[HISS] La3ZnAl3Si2 (P-62m): DOS near EF (about ±0.2 eV) = 0.267 states/eV per atom
[hybrid DFT (HSE06)] Pb4SnS5 (C2/m), (100)-oriented surface, 12.0 Å thick film: surface energy per unit area = 0.28 J m⁻²
[PET-OMat-S (machine-learned potential)] In2Ga6AsPBi6 (Imm2): V/N = 32.2 Å3/atom
[N12] rocksalt CdO, Ta replacing Cd (Ta_Cd), on 1 of 16 sublattice sites: DOS near EF (about ±0.4 eV) = 0.094 states/eV per atom
[vdW-DF2] La5Ga4Al (P4/mmm), (101)-oriented surface, 10.9 Å thick film: electron work function = 3.49 eV
[DFT (PBEsol)] Fe6Co2Pd3Ni (P4mm), Cr substituting for Fe (site 3 of 6), 8.33% Cr (remark: doubtful): a = 2.628 Å, length of lattice vector c = 20.92 Å, ⟨d⟩ from the doped site to its 12 NNs = 2.579 Å, relative variation of the volume per atom = -0.579 %
[DFT (PBEsol)] VWB2 (Amm2): DOS near EF (about ±0.4 eV) = 0.420 states/eV per atom
[DFT (PBEsol)] YRu2 (P63/mmc), (10-10) surface, 9.0 Å film: surface energy per unit area = 2.10 J m⁻²
[PET-OMat-S (machine-learned potential)] Zr12Ir2Te3Se (P-6): V/N = 21.5 Å3/atom
[DFT (PBEsol)] InGa4P4Sb (Imm2): VRH shear modulus G = 40.41 GPa, VRH-averaged elastic modulus E = 101.8 GPa, ν_VRH = 0.260, Vickers hardness HV from an empirical formula = 6.102 GPa, longitudinal wave velocity of the polycrystalline aggregate = 5.141 km s⁻¹, transverse wave speed cT in a polycrystalline solid = 2.927 km s⁻¹
[optPBE-vdW] CrCu7 (Fm-3m), neutral Cr antisite on the Cu site (Cr_Cu) (next to 12 Cu), 32-site supercell, μ_Cu at the Cu-rich limit: ΔEf = -0.07 eV
[r²SCAN+D3(BJ)] MoAl2 (Cmcm), (001)-oriented surface, 5.5 Å thick film: surface energy per unit area = 2.73 J m⁻²